According to PW91, a (0001) slab of Na3As-type Rb₃Sb (11.1 Å slab) has an electron affinity of 0.73 eV. In experiments on Rb3Sb (cubic), the electron affinity is 1.2 eV (p-type photocathode).